Calculated properties

Formula  Space group  System  Method  Result
hexagonal BeNaN  P63/mmc  -  MACE-MPA-0 (machine-learned potential)  incompressibility 94 GPa
ScGaAl2N4  Pmm2  +2% biaxial strain in the (001) plane, other dimensions held  r2SCAN  static k value 10